Computed values

formula, symmetry, system, functional, remark, result, measured
TaVIr₁₀, C2/m, -, DFT (r2SCAN), -, density of states within about 0.4 eV of the Fermi energy 0.661 states/eV per atom; highest Γ-point phonon frequency of the simulation cell 229.4 1/cm; ΔE_mix vs. Cmmm VIr₅ and Cmmm TaIr₅ 7.446 meV per atom, -
SrCu₄Ag, R3m, -, DFT-PBEsol, -, cell volume per atom 16 Å^3/atom, -
Sc4In2AlN7, R3m, -, PET-MAD-S 1.6+D3(BJ) (machine-learned potential), -, G_Hill 140.0 GPa; Young's modulus (Voigt–Reuss–Hill average) 344.5 GPa; stiffness matrix element C11 418.2 GPa; stiffness matrix element C12 127.4 GPa; stiffness matrix element C13 98.08 GPa; stiffness matrix element C33 435.0 GPa, -
InAlSb₂, P4̄m2, 3 GPa, M06-SX, -, computed Eg^dir 1.742 eV, -
BaW₂Se₆, C2/m, -, HISS+SOC, -, Debye temperature derived from elastic moduli 168.2 K, -
CaLaPdAu, F4̄3m, -, hybrid DFT (HSE06), -, ΔEf -0.8 eV/atom, -
In₂AlGaP₃As, Cm, (010) plane strained biaxially by -1%, DFT-PBEsol, -, cell volume per atom 23 Å^3/atom, -
Ti₂HgI₂Br₂, C2/m, -, hybrid DFT (HSE06), doubtful: it relaxed to a cell whose proportions differ from the given one's by over 8%, computed VBM–CBM gap 0.5 eV, -
PtCu2Sn2, P-6m2, -, DFT-PBEsol, -, density of states within about 0.2 eV of the Fermi energy 0.291 states/eV per atom; G_Hill 29.68 GPa; Young's modulus (Voigt–Reuss–Hill average) 82.22 GPa; stiffness matrix element C11 163.6 GPa; stiffness matrix element C12 129.0 GPa; stiffness matrix element C13 65.58 GPa, -
SnGeSi₆, Pmm2, -, DFT (r2SCAN), -, lowest zone-center optical phonon frequency (negative if imaginary) 77.28 1/cm, -
Cd3Hg2S4Te, Imm2, "+3% biaxial strain in the (100) plane, other dimensions held", DFT (r2SCAN), -, lowest zone-center optical phonon frequency (negative if imaginary) 14.76 1/cm, -
Sr₂MgCu, P4mm, -, DFT-PBEsol, -, electron-phonon resistivity at 300 K 24 μΩ·cm, -
MgPb₂Zn₂Se₅, I4̄m2, -, DFT (LDA), -, cell volume per atom 28 Å^3/atom, -
CdGa₄Sb₄Te, R3m, -, DFT (r2SCAN), -, lowest zone-center optical phonon frequency (negative if imaginary) 28.29 1/cm; mean phonon thermal conductivity κph at a temperature of 300 K 9.351 W/m-K; 300 K lattice thermal conductivity (LTC) transverse to the c axis 11.13 W/m-K; lattice thermal conductivity (κxx + κyy + κzz)/3 at room temperature with one isotope per element 9.555 W/m-K, -
Nb₄Mo, I4/m, (001) plane strained biaxially by +1%, DFT (r2SCAN), -, lowest zone-center optical phonon frequency (negative if imaginary) 161.2 1/cm, -
Ta₂W₂Ti, P1̄, -, DFT-PBEsol, -, density of states within about 0.4 eV of the Fermi energy 1.054 states/eV per atom; highest Γ-point phonon frequency of the simulation cell 262.4 1/cm, -
8H-SiC, P63mc, at 7.5 GPa, DFT (r2SCAN), -, "lowest zone-center optical phonon frequency (negative if imaginary) 115.8 1/cm; mean phonon thermal conductivity κph at a temperature of 300 K 419.3 W/m-K; 300 K lattice thermal conductivity (LTC) transverse to the c axis 472.7 W/m-K; κL,c(300 K) 312.6 W/m-K; lattice thermal conductivity (κxx + κyy + κzz)/3 at room temperature with one isotope per element 484.2 W/m-K", "SiC (6H, P63mc) at ambient pressure: thermal conductivity = 4.9 W/(cm K) (298 K), thermal conductivity = 273 W/(m K) (single crystal, along c, 300 K, semi-insulating); SiC (hexagonal α, P63mc) at ambient pressure: thermal conductivity = 490 W/(m K) (single crystal, in the basal plane, 298 K)"
MgGa₂Se₄, I4̄2m, -, HLE16, -, "relative permittivity εr (electronic contribution, averaged over directions) 5.073; mean long-wavelength refractive index 2.252", -
ZnHg3S4, R3m, -, DFT (LDA), -, lowest zone-center optical phonon frequency (negative if imaginary) 21.19 1/cm, -
YScPd₂Ga₂, P3̄m1, -, DFT-PBEsol, -, lowest zone-center optical phonon frequency (negative if imaginary) 91.42 1/cm, -
InAl₂N₃, P3̄m1, uniaxial strain ε = +1.6% along [112̄0], SG4, -, strain energy Es 2.782 meV per atom; stress along the uniaxial loading direction (positive for tension) 5.833 GPa, -
YAlO3, Imma, -2% uniaxial strain along [100], DFT (r2SCAN), -, strain energy Es 4.728 meV per atom; stress along the uniaxial loading direction (positive for tension) -7.573 GPa, -
Ba₄Hf₃O₁₀, I4/mmm, -, DFT (r2SCAN), -, cell volume per atom 15 Å^3/atom, -
K2Na2OSe, P4mm, -, DFT-PBEsol, -, cell volume per atom 22 Å^3/atom, -
Mg₂AgGaTe₄, I4̄2m, uniaxial strain ε = +3% along [001], TM, -, computed Eg^dir 1.582 eV, -
Y₆PdPtAg₄, I4/mmm, -, MACE-MPA-0 (machine-learned potential), -, polycrystalline shear wave velocity 2.006 km/s; Debye temperature derived from elastic moduli 233.5 K, -
CuAgCdSnS4, I-4, -, MACE-MPA-0 (machine-learned potential), -, ΔEf -0.4 eV/atom, -
CdZn₃SSe₃, Cm, -, Stillinger-Weber (force field), -, lowest zone-center optical phonon frequency (negative if imaginary) 78.99 1/cm, -
CaHg2Cd2S5, Imm2, -, hybrid DFT (HSE06), -, computed Eg^dir 1.572 eV, -
HfZr2CN2, I4mm, -, DFT-PBEsol, -, density of states within about 0.2 eV of the Fermi energy 0.259 states/eV per atom; G_Hill 180.6 GPa; Young's modulus (Voigt–Reuss–Hill average) 440.7 GPa; stiffness matrix element C11 495.7 GPa; stiffness matrix element C12 190.0 GPa; stiffness matrix element C13 109.7 GPa, -
Zn2Hg2SeTe3, P3m1, -1.6% biaxial strain in the (10-10) plane, DFT (r2SCAN), -, lattice parameter c 14.32 angstrom; calculated density 6.867 g/cm^3; avg. NN distance rNN 2.642 angstrom; d_min(Zn–first shell) 2.626 angstrom; longest Zn–X distance (X = first-shell neighbor) 2.684 angstrom; strain perpendicular to the (101̄0) plane 1.589 %, -
BaCu₄P₂, Cmmm, -, DFT-PBEsol, -, cell volume per atom 17 Å^3/atom, -